With DFT (PBE), we obtain for rhombohedral lithium aluminum disulfide in R3m a min. optical phonon freq. at Γ (imag. as negative) of 88.74 cm^-1.